DFT results

GaPt6Mg (No. 123) / DFT (PBEsol) / elastic constant C33 315.1 GPa / elastic constant C44 117.8 GPa / Poisson's ratio (Hill average) 0.324 / longitudinal speed of sound in a polycrystal 4.458 km/s / transverse speed of sound in a polycrystal 2.275 km/s / elastic Debye temperature 308.9 K
Pt2Cr (No. 71), in the NbPt2 lattice / DFT (PBEsol) / density of states within about 0.2 eV of the Fermi level 1.369 states/eV per atom / mean Fermi velocity 3.040 10⁵ m/s / spin polarisation near the Fermi level 49.81 % / largest spin moment on one atom 2.185 μB
CoPtCu5 (R3m), -2.4% biaxial strain in the (0001) plane / DFT (PBEsol) (remark: doubtful) / energy relative to the unstrained cell 19.43 meV/atom
Ni2Co3 (No. 166) / r2SCAN meta-GGA / volume 10.7 Å³ per atom
YCd2SrTe4 (No. 65) / MACE-MPA-0 (machine-learned potential) / volume 32.7 Å³ per atom
AgCd2InSe4 (I-42m) / DFT-LDA / volume 26.7 Å³ per atom
AgSbTe2 (Cmmm) / sX-LDA / density of states within about 0.2 eV of the Fermi level 0.287 states/eV per atom / mean Fermi velocity 8.215 10⁵ m/s
In2BiTe (R-3m) / MACE-MPA-0 (machine-learned potential) / lowest optical phonon at the zone centre (negative if imaginary) 47.50 cm⁻¹
Sc4Ag2AuAl (R-3m) / r2SCAN meta-GGA / density of states within about 0.2 eV of the Fermi level 0.706 states/eV per atom / shear modulus (Hill average) 36.64 GPa / Young's modulus (Hill average) 97.21 GPa / elastic constant C11 154.2 GPa / elastic constant C12 72.15 GPa / elastic constant C13 54.07 GPa
Li2SnF6 (lithium hexafluorostannate) (No. 150), +2% (10-10) biaxial strain / DFT (PBEsol) / energy relative to the unstrained cell 1.796 meV/atom / mean in-plane stress, positive in tension 1.159 GPa
MgAu4P2 (P42/mnm) / MACE-MPA-0 (machine-learned potential) / volume 19.1 Å³ per atom
Fe6TlSn (P4/mmm) / r2SCAN meta-GGA / density of states within about 0.2 eV of the Fermi level 0.826 states/eV per atom / spin polarisation near the Fermi level -60.00 % / largest spin moment on one atom 2.757 μB
CrBaLi2O4 (No. 121) / r2SCAN meta-GGA / volume 13.0 Å³ per atom
AgCu4CoSn2 (Pmm2), +1% biaxial strain in the (010) plane / r2SCAN meta-GGA / density of states within about 0.2 eV of the Fermi level 0.302 states/eV per atom / spin polarisation near the Fermi level -13.65 % / largest spin moment on one atom 1.687 μB / energy relative to the unstrained cell -9.519 meV/atom / mean in-plane stress, positive in tension 0.876 GPa
GeH8 (No. 119), at p = 1 GPa / HSE06+D3 / calculated band gap 7.77 eV
GeSi8C (No. 160) / DFT (PBEsol) / density of states within about 0.2 eV of the Fermi level 0.091 states/eV per atom
ordered CuGa0.5Al0.5TeSe (No. 5) / MACE-MPA-0+D3(BJ) (machine-learned potential) / bulk modulus 60 GPa
Ta2PdS6 (C2/m), +3% biaxial strain in the (100) plane / r2SCAN+D3(BJ) / energy relative to the unstrained cell 14.06 meV/atom / mean in-plane stress, positive in tension 3.742 GPa
Cr5Ge3 (I4/mcm) / r2SCAN meta-GGA / lattice constant a 9.230 Å / lattice constant c 4.664 Å / density 7.988 g/cm³ / mean distance to the nearest neighbour 2.395 Å [expt.: a = 9.413, c = 4.78 Å (Cr5Si3 type)]
Mg2Ge5ZnO8 (No. 99), at p = 1 GPa / B3LYP / calculated smallest direct gap 2.441 eV / median energy of the optical transitions 7.465 eV
Ga2NiFe4 (No. 166) / DFT-LDA / net moment 1.16 μB per atom
Pt4HfScSi2 (No. 38) / DFT (PBEsol) / volume 15.6 Å³ per atom
SiCl2F3I (No. 64) / PET-MAD-S 1.6+D3(BJ) (machine-learned potential) / volume 22.5 Å³ per atom
W2PdPtNi2 (P4mm) / r2SCAN meta-GGA / elastic constant C33 330.8 GPa / elastic constant C44 126.5 GPa / Poisson's ratio (Hill average) 0.340 / longitudinal speed of sound in a polycrystal 4.931 km/s / transverse speed of sound in a polycrystal 2.426 km/s / elastic Debye temperature 338.8 K
GaAgMgBa (No. 160), at p = 6 GPa / r2SCAN meta-GGA / change in volume -12.24 %
Pt5Mn3 (No. 10), +1% biaxial strain in (001), no Poisson relaxation / HSE06 hybrid DFT / density of states within about 0.4 eV of the Fermi level 0.364 states/eV per atom / largest spin moment on one atom 4.335 μB
C6H11NO2 (P-1), +1.5% uniaxial strain along [010], other dimensions held / HSE06+D3(BJ) (remark: doubtful: a label or description may not fit the structure that was computed) / calculated band gap 6.58 eV
Sn4GaCd3Sr2 (No. 115) / r2SCAN-L (remark: doubtful) / density of states within about 0.2 eV of the Fermi level 0.253 states/eV per atom
Bi7O5F11 (C2) / r2SCAN meta-GGA (remark: doubtful: it includes the strain energy of another functional's geometry) / energy of formation -2.22 eV per atom
AuNiNb6 (No. 200) / HSE06 hybrid DFT / energy of formation -0.05 eV per atom
Co6Ta7 mu phase, +3% [0001] uniaxial strain, lateral dimensions fixed / r2SCAN meta-GGA / density of states within about 0.4 eV of the Fermi level 1.061 states/eV per atom / uniaxial stress, positive in tension 11.56 GPa
Ag9Pt (Pmmm) / r2SCAN meta-GGA / density 11.38 g/cm³ / mean distance to the nearest neighbour 2.844 Å / mean distance from the Pt site to its 12 nearest neighbours 2.868 Å